First-principles data

- an O vacancy with added Cl near the interface of amorphous SiO2 on amorphous InGaZnO4, 1.6 Å into the amorphous SiO2 from interface 1: r2SCAN (remark: one site in one model; a nearby site is lower; a lower state of another sort isn't counted; includes a wider rearrangement of the stack; not checked against measurements) binding energy (positive if bound) relative to a free Cl atom (charge +1 before and after) 5.99 eV
- near-interface C dangling bond (three C–Si back bonds) in polar-face 4H-SiC/SiO₂ after Cl addition, 0.9 Å inside 4H-SiC from interface 2, SiO₂/4H-SiC on the (0001̄) C face: HSE06 (remark: one site in one model; the site was built around H, so may be tight; a lower structure may be missing; not checked against measurements) binding energy (positive if bound) relative to a free Cl atom (charge 0 before and after) 2.26 eV, binding energy (positive if bound) relative to a free Cl atom (Fermi level at the VBM of 4H-SiC) 2.26 eV, binding energy (positive if bound) relative to a free Cl atom (Fermi level at mid-gap of 4H-SiC) 2.26 eV, binding energy (positive if bound) relative to a free Cl atom (Fermi level at the CBM of 4H-SiC) 0.97 eV